HSE06-D3(BJ)//r²SCAN+rVV10 gives the etch step (*O)3Si(OH) + HF(g) + HF(g) → (*O)2SiF(OH) + *OH + HF(g) (HF breaking the Si-O back bond, with a second HF as the proton's relay) on α-quartz SiO2(10-10) with 7.6 vicinal silanols per nm² (1.31 nm² cell) a calculated E<sub>g</sub> of the thin slab before reaction, surface states included of 7.54 eV, a HOMO level of the slab before the etch step (E<sub>vac</sub> = 0) of -9.41 eV, an energy of the lowest unoccupied state of the initial slab, referenced to vacuum of -1.87 eV, a calculated band gap E<sub>g</sub> of the thin slab after reaction (surface states included, any gas-phase product removed) of 7.52 eV, a vacuum-referenced energy of the slab's highest occupied state after reaction and desorption of any volatile product of -9.29 eV and a bottom of the slab's unoccupied states relative to vacuum at the end of the step, with any evolved gas removed of -1.78 eV.